First-principles data

## Hf2Mg3N6Nb (space group No. 12)
r2SCAN results
interband ε2 (0.5 eV): 2.8
interband ε2 (0.75 eV): 0.62
interband ε2 (1 eV): 0.29
interband ε2 (1.25 eV): 1.5
interband ε2 (1.5 eV): 0.91
interband ε2 (2 eV): 0.44